We ran r2SCAN on nitrogen incorporated in place of oxygen in an amorphous In-Ga-O network (In-to-Ga ratio of 2 to 1) (avg. over sites) (remark: a learned potential made the glass; not checked against measurements, and a related check on crystals missed; the sites that gave a value needn't be typical) and found that its energy of reaction of ½N2 with the oxygen vacancy of charge 0 to give a filled site of charge -1 (Fermi level at the bottom of the conduction band, negative if energetically favourable) is 0.57 eV and its energy of reaction of ½N2 with the oxygen vacancy of charge +2 to give a filled site of charge -1 (Fermi level at the bottom of the conduction band, negative if energetically favourable) is 1.42 eV.
When fluorine incorporated in place of oxygen in an amorphous Ga-Zn-O network (Ga-to-Zn ratio of 5 to 1) (O site, originally CN = 3 with r(O–Ga) = 1.84, 1.92, 1.96 Å) is calculated with r2SCAN (remark: a learned potential made the glass; not checked against measurements; one site in one model), the energy of reaction of ½F2 with the oxygen vacancy of charge 0 to give a filled site of charge +1 (Fermi level at the bottom of the conduction band, negative if energetically favourable) is -4.72 eV and the energy of reaction of ½F2 with the oxygen vacancy of charge +2 to give a filled site of charge +1 (Fermi level at the bottom of the conduction band, negative if energetically favourable) is -4.52 eV.
When a-InGaZnO (In:Ga:Zn = 5:1:3) with one O atom replaced by F (O site originally coordinated by Zn (1.99 Å) and two In (2.05 and 2.09 Å)) is calculated with r2SCAN (remark: a learned potential made the glass; not checked against measurements; one site in one model), the energy of reaction of ½F2 with the oxygen vacancy of charge 0 to give a filled site of charge +1 (Fermi level at the bottom of the conduction band, negative if energetically favourable) is -4.88 eV and the energy of reaction of ½F2 with the oxygen vacancy of charge +2 to give a filled site of charge +1 (Fermi level at the bottom of the conduction band, negative if energetically favourable) is -4.43 eV.
We ran DD-PBE0 on a-InGaZnO (In:Ga:Zn = 1:1:2) with one O atom replaced by F (O site originally coordinated by two Ga at 1.80 and 1.88 Å and one Zn at 1.96 Å) (remark: a learned potential made the glass; not checked against measurements; one site in one model) and found that its energy of reaction of ½F2 with the oxygen vacancy of charge 0 to give a filled site of charge +1 (Fermi level at the bottom of the conduction band, negative if energetically favourable) is -3.57 eV and its energy of reaction of ½F2 with the oxygen vacancy of charge +2 to give a filled site of charge +1 (Fermi level at the bottom of the conduction band, negative if energetically favourable) is -4.49 eV.
When a-InGaZnO (In:Ga:Zn = 4:1:1) with one O atom replaced by N (O site originally coordinated by two Ga at 1.85 and 1.87 Å and one In at 2.13 Å) is calculated with DD-PBE0 (remark: a learned potential made the glass; not checked against measurements, and a related check on crystals missed; one site in one model), the energy of reaction of ½N2 with the oxygen vacancy of charge 0 to give a filled site of charge -1 (Fermi level at the bottom of the conduction band, negative if energetically favourable) is 0.28 eV and the energy of reaction of ½N2 with the oxygen vacancy of charge +2 to give a filled site of charge -1 (Fermi level at the bottom of the conduction band, negative if energetically favourable) is 0.35 eV.
When fluorine incorporated in place of oxygen in an amorphous In-Zn-O network (In-to-Zn ratio of 1 to 1) (O site originally coordinated by Zn (1.96 Å) and two In (2.02 and 2.14 Å)) is calculated with r2SCAN (remark: a learned potential made the glass; not checked against measurements; one site in one model), the energy of reaction of ½F2 with the oxygen vacancy of charge 0 to give a filled site of charge +1 (Fermi level at the bottom of the conduction band, negative if energetically favourable) is -4.77 eV and the energy of reaction of ½F2 with the oxygen vacancy of charge +2 to give a filled site of charge +1 (Fermi level at the bottom of the conduction band, negative if energetically favourable) is -4.34 eV.
We ran HISS on F on O's site in amorphous In-Ga oxide (In:Ga = 1:2) (at an O site originally bonded to Ga at 1.84 Å, Ga at 1.88 Å, In at 2.17 Å) (remark: a learned potential made the glass; not checked against measurements; one site in one model) and found that its energy of reaction of ½F2 with the oxygen vacancy of charge 0 to give a filled site of charge +1 (Fermi level at the bottom of the conduction band, negative if energetically favourable) is -4.63 eV and its energy of reaction of ½F2 with the oxygen vacancy of charge +2 to give a filled site of charge +1 (Fermi level at the bottom of the conduction band, negative if energetically favourable) is -3.73 eV.
When fluorine incorporated in place of oxygen in an amorphous In-Ga-O network (In-to-Ga ratio of 3 to 1) (O site originally coordinated by two Ga at 1.84 and 1.88 Å and one In at 2.18 Å) is calculated with DD-PBE0 (remark: a learned potential made the glass; not checked against measurements; one site in one model), the energy of reaction of ½F2 with the oxygen vacancy of charge 0 to give a filled site of charge +1 (Fermi level at the bottom of the conduction band, negative if energetically favourable) is -4.17 eV and the energy of reaction of ½F2 with the oxygen vacancy of charge +2 to give a filled site of charge +1 (Fermi level at the bottom of the conduction band, negative if energetically favourable) is -4.58 eV.